DFT results

* Sn5ZnS3Se3 (space group R3, rhombohedral), in the unit cell of Cd5ZnS3Se3: DFT (PBEsol) electronic density of states near the Fermi level (within about 0.4 eV) 0.341 states/eV per atom
* Zn6SeTe5 (space group Pmm2, orthorhombic): DFT (PBEsol) cell volume per atom 27 Å³ per atom
* BaHOBr (space group P3m1, trigonal): DFT (r2SCAN) static ε_r 9
* SrAg2GaSn (space group Imm2, orthorhombic): DFT-LDA theoretical E_g 0.0 eV
* WMo2Cr (space group F-43m, cubic), -0.75% (001) biaxial strain: DFT-LDA lowest zone-center optical phonon frequency (negative if imaginary) 186.7 cm-1
* KErS2 (space group R-3m): HSEsol (remark: not the ground state) maximum site-projected spin moment 2.996 μ_B
* MgLaPt (space group P4/nmm, tetragonal): BLYP (remark: doubtful: it includes the strain energy of another functional's geometry) E_form -1.0 eV/atom
* Ga6NP4As (space group R3, rhombohedral): r2SCAN+D3(BJ)+SOC average electron effective mass 0.12 mₑ